Simulation summary

| compound | symmetry | case | functional | remark | result |
|---|---|---|---|---|---|
| Al3In2P3Sb2 | R3m | Ge on the In site (next to 1 P and 3 Sb), sublattice concentration 1/8 | OFR2 | doubtful: it includes the strain energy of another functional's geometry | substitution energy 0.8 eV |
| chalcopyrite MgSiAs2 | I-42d | Y substituting for Mg, 1 in 16 | TASK | doubtful: the moment doesn't fit the electron count, so bands are partly filled on this k-mesh | net spin moment of the cell 0.750 μB; largest spin moment on one atom 0.209 μB |
| Cs2NaTlF6 | Fm-3m | O substituting for F, 16.7% O | DFT (LDA) | - | net spin moment of the cell 1 μB; largest spin moment on one atom 0.832 μB |
| Li3PTe2Se2 | Pc | - | SOGGA | - | formation energy -0.5 eV per atom |